We ran r2SCAN+rVV10 on the reaction O-H* + SiH(NMe2)3 → O-SiH(NMe2)2* + HNMe2 (SiH(NMe2)3 = tris(dimethylamino)silane) at a full inhibitor layer of (dimethylamino)trimethylsilane (bound by SiMe3(NMe2) + H* → SiC3H9* + C2H7N; 2.8 per nm²) on a-SiO2 with an OH site density of 4.1 sites/nm² (1.45 nm² cell) (remark: not checked against measurements; a higher saddle may lie on the way; an unconfirmed saddle; one patch of a glass that a learned potential made; the slab has a lower form) and found that its E_TS relative to the separated reactants is 1.52 eV, its ΔE‡ (from the adsorbed state) is 2.14 eV and its transition-state energy difference between the inhibited and uninhibited surfaces (inhibited − uninhibited, each at its best site) is 2.17 eV.